Computed values

r²SCAN-D4/SMD//B3LYP-D4 with no outer waters gives the aqueous conversion of [La(C6H4O2)(OH)(H2O)4] (distorted pentagonal bipyramidal, singlet, ligand bound by 2 phenolic O) to [La(C6H4O2)(OH)(H2O)5] (dodecahedral, singlet, ligand bound by 2 phenolic O) (balanced by liquid water; ligand, in any protonation state: catecholate) (remark: not checked against measurements) a Gibbs energy change under standard-state conditions at 25 °C of 6.6 kJ/mol.

PBEsol on HSE06 geometries predicts that the Sc_Ga–B_Ga center in gallium mononitride (charge +1, spin 1/2, about Cs symmetry, nucleus: Sc with 4 N at 2.05 to 2.16 Å, part of the defect, 3.17 Å from the atom with the most spin) (remark: transition-metal guests' couplings missed their lab check) has an isotropic ⁴⁵Sc hyperfine coupling constant A_iso of -0.74 MHz and an axial ⁴⁵Sc HFC parameter b (A_∥ = A_iso + 2b) of 0.24 MHz.

PBEsol predicts that N diffusion along the coincidence interface of Rh(111) with TiN(001) (matched at 16:11 surface cells, rotated by 4.3°, TiN strained by 2.4% and -0.8%) (remark: the same calculation in r2SCAN missed its lab check; an idealized interface) has a solute segregation energy from the preferred site in bulk rhodium (negative for binding) of -1.11 eV.

rev-vdW-DF2 predicts that an ordered monolayer of the carboxylic acid C7H5F9O2 (R-COOH → RCOO* + H*, R = 1H,1H,2H,2H-perfluorohexyl, H* on a surface anion) on adsorbate-free monoclinic HfO2(001) surface (2.53 molecules per nm², 2 per cell) (remark: this kind of calculation missed its lab check; includes a rearrangement of the surface) has a monolayer height, measured from the uncoated surface's highest atom to the molecules' highest atom with H omitted of 7.0 angstrom.

HISS gives interstitial O near the interface of monoclinic HfO2(001) on amorphous SiO2 (0.1 Å into the monoclinic HfO2 from interface 1, bonded to 1 O at charge +2, bonded to 2 Si at charge -2, Fermi level at the VBM of monoclinic HfO2, against O2 molecules) (remark: one site in one model; includes a wider rearrangement of the stack; the defect moves or rebonds away from this site; not converged with the cell's size; its depth differs with its charge; not checked against measurements) a defect formation energy in charge state +2 of -3.96 eV.

DD-RSH-CAM gives P_i in magnesium aluminium oxide spinel (space group No. 227) (remark: a lower state may be missing; the guest may have taken a host atom's site; an unsure finite-size correction; the host's gap may be too wide; this method missed its lab check) a (+5/+3) CTL above the VBM of 4.39 eV and a (+5/+3) CTL below the CBM of 4.85 eV.

r2SCAN predicts that an isolated Y atom dissolved interstitially in a-C:H (H atomic fraction 36%) (charge +1, mean over cells' lowest sites) (remark: this method missed its lab check; the glass is a bond-switching model; an electronic state is unsure) has a nearest-neighbor distance of Y of 2.29 angstrom.

HSE06 predicts that Si on B's site next to interstitial H in BN (space group F-43m) (charge +1, spin 1/2, about C3v symmetry, nucleus: N with 3 B at 1.57 Å and 1 Si at 1.70 Å, 3.32 Å from the atom with the most spin) (remark: this charge is never the stable one) has a ¹⁴N principal hyperfine coupling constant (smallest in magnitude) of 4.47 MHz, a principal component of A(¹⁴N) with the second-largest magnitude of 4.47 MHz, a ¹⁴N hyperfine A-tensor eigenvalue with the largest absolute value of 5.68 MHz and a core-polarization contribution to the ¹⁴N isotropic hyperfine coupling constant of -0.16 MHz.